tetragonal RbCuScN2 (P-4m2), +1% [100] uniaxial strain / DFT (PBEsol) / density of states within about 0.2 eV of the Fermi energy 0.690 states/eV per atom / largest local magnetic moment (spin contribution) 0.000 μ_B
rhombohedral Au5Ga (R32), ε_biax = +2% in the (11-20) plane, all other strains zero / DFT (PBEsol) / density of states within about 0.2 eV of the Fermi energy 0.333 states/eV per atom / mean in-plane stress (negative in compression) 5.653 GPa
tetragonal Ba2TaZrO6 (P4/mmm), at the lattice parameters of Ba2TaRuO6 / DFT (PBEsol) / density of states within about 0.2 eV of the Fermi energy 0.170 states/eV per atom
rhombohedral InGaSe3 (R32) / DFT (PBEsol) (remark: doubtful) / density of states within about 0.2 eV of the Fermi energy 0.037 states/eV per atom
Ga2AlNAs2 (P3m1) / SCAN / density of states within about 0.2 eV of the Fermi energy 0.093 states/eV per atom
hexagonal LuNbSe4 (P-6m2) / optB88-vdW / density of states within about 0.2 eV of the Fermi energy 1.167 states/eV per atom
tetragonal Fe4Co3Ni (P4/mmm) / LAK / density of states within about 0.2 eV of the Fermi energy 0.664 states/eV per atom / DOS spin polarization near E_F -60.32 % / largest local magnetic moment (spin contribution) 3.128 μ_B
PdNiAs (P-62m), +3.6% uniaxial strain along [11-20], other dimensions held / optB88-vdW / density of states within about 0.2 eV of the Fermi energy 0.698 states/eV per atom / energy relative to the unstrained structure 9.874 meV/atom / uniaxial normal stress (compression negative) 5.802 GPa
Ni3Cu3Sn2 (R-3m) / DFT (PBE) / density of states within about 0.2 eV of the Fermi energy 0.433 states/eV per atom
orthorhombic Cr2AsBr2I (Pmm2), at the lattice parameters of Cr2PBr2I / rev-vdW-DF2 / density of states within about 0.2 eV of the Fermi energy 0.362 states/eV per atom / DOS spin polarization near E_F 91.30 % / largest local magnetic moment (spin contribution) 3.129 μ_B
tetragonal V2Ir3Cu3 (P-4m2), P = 15 GPa / WC / density of states within about 0.2 eV of the Fermi energy 0.946 states/eV per atom
trigonal HfZrVN3 (P3m1) / DFT-LDA (remark: doubtful) / density of states within about 0.2 eV of the Fermi energy 0.496 states/eV per atom